Computed values

Calculations on orthorhombic magnesium wolframate (MgWO4) in Cmcm, No. 63 with SevenNet-0 (machine-learned potential) yield a lowest zone-center optical phonon frequency (negative if imaginary) of 79.97 cm-1. With LDA, we obtain for trigonal SnSi3 in P3m1, No. 156 (-1.6% uniaxial deformation along [11-20]) a lowest zone-center optical phonon frequency (negative if imaginary) of 64.36 cm-1. With PBE+D3(BJ), we obtain for 3R-MoSSe in R3m, No. 160 (+3% strain along [11-20], no Poisson relaxation) a lowest zone-center optical phonon frequency (negative if imaginary) of 202.1 cm-1. With r²SCAN+rVV10, we obtain for hexagonal boron nitride (BN) in P-6m2, No. 187 (+4.5% equibiaxial strain in (0001), other strain components zero) a lowest zone-center optical phonon frequency (negative if imaginary) of 63.83 cm-1. With optB88-vdW, we obtain for wurtzite cadmium(II) selenide (-1.5% uniaxial deformation along [0001]) a lowest zone-center optical phonon frequency (negative if imaginary) of 26.66 cm-1. With GGA-PBE, we obtain for a freestanding sheet of carbon (C) (-2% in-plane uniaxial strain perpendicular to the shortest lattice vector) a lowest zone-center optical phonon frequency (negative if imaginary) of 864.2 cm-1. Calculations on tetragonal Be3MgO4 in I-42m, No. 121 with GGA-PBE yield a lowest zone-center optical phonon frequency (negative if imaginary) of 338.1 cm-1. With WC, we obtain for rhombohedral MgGa2P2 in R-3m, No. 166 a lowest zone-center optical phonon frequency (negative if imaginary) of 86.27 cm-1. Calculations on rock-salt TiN in Fm-3m (-4.5% biaxial strain in the (001) plane) with PET-OMAD-S (machine-learned potential) yield a lowest zone-center optical phonon frequency (negative if imaginary) of 462.6 cm-1. With PET-OMAD-S+D3(BJ) (machine-learned potential), we obtain for trigonal ZrPCl in P3m1, No. 156 a lowest zone-center optical phonon frequency (negative if imaginary) of 145.1 cm-1. Calculations on monoclinic Ag2CaO2 in C2/c, No. 15 with revPBE yield a lowest zone-center optical phonon frequency (negative if imaginary) of 42.51 cm-1. Calculations on orthorhombic FeCo5Pt6 in Cmmm, No. 65 with MACE-MPA-0 (machine-learned potential) yield a lowest zone-center optical phonon frequency (negative if imaginary) of 10.10 cm-1.